First-principles data

Formula & Space group & Case & Method & Remark & Result \\
\hline
WN & Pm-3m & V migration by the interstitial mechanism & r²SCAN & not checked against measurements; a lower path may be missing & migration barrier in all three dimensions 6.79 eV; transition-state solution energy of V, highest saddle, vs. elemental bulk V 5.09 eV \\
amorphous Ga-Zn-O with Ga:Zn = 1:5 & - & Ga atom (bonded to 5 O; 3.64 Å from the defect) at interstitial H (charge -1; as H on metal; nearest metals Zn at 1.8 Å, Zn at 1.8 Å, Zn at 2.6 Å, Zn at 2.8 Å and Zn at 2.8 Å) & r²SCAN & not checked against measurements; a learned potential made the glass; usually not the lowest form at this charge; without the cell's charged background, about 0.2 eV higher per unit of positive charge; with the core hole its sign may differ & initial-state Ga 1s binding energy relative to the average for gallium in the defect-free film 0.06 eV; change in the atom's initial-state Ga 1s binding energy on introducing the defect -0.09 eV \\